Simulation summary

* Mn₆Ga₂CN [P4/mmm], under uniaxial strain of -1.5% in the [001] direction: PBE volume 11 Å³/atom